Computed values

crystal  symmetry  method  electrons per atom (filled shells, Y 4d)  band centre from the Fermi level (filled shells, Y 4d) [eV]  electrons per atom (filled shells, Si 3p)  band centre from the Fermi level (filled shells, Si 3p) [eV]
yttrium silicide (Y2Si)  #63  r2SCAN  2.0  -1.70  3.2  -2.21